Simulation summary

Compound & Space group & Case & Functional & Energy relative to the unstrained cell [meV/atom] & Uniaxial stress, positive in tension [GPa] \\
\hline
tetragonal BaO2 & I4/mmm & +0.75% uniaxial strain along [110] & r2SCAN & 0.305 & 0.990 \\